Computed values

crystal & theory & remark & result \\
\hline
ScOBr/Mo0.25W0.75S2 heterobilayer & r2SCAN+rVV10 with HSE06 band edges & this method failed a lab check: barrier for holes & valence band offset Ev(Mo0.25W0.75S2) − Ev(ScOBr) 2.15 eV \\
Fm-3m ScAs(100) on F-43m GaP(100) & r2SCAN+rVV10 with HSE06 band edges & this method failed a lab check: a barrier's change between two metals on one substrate & n-type Schottky barrier 1.77 eV; p-type Schottky barrier 0.445 eV \\
GaGeTe on BiOBr & HSE06 with r2SCAN's spin-orbit shift & - & theoretical energy gap of BiOBr 3.08 eV; theoretical energy gap of GaGeTe 1.58 eV \\
tetragonal ZnSnAs2(101) covered by trigonal Te(10-10) & r2SCAN+rVV10 with HSE06 band edges & - & valence band offset Ev(Te) − Ev(ZnSnAs2) 0.478 eV; conduction band offset Ec(Te) − Ec(ZnSnAs2) 0.246 eV \\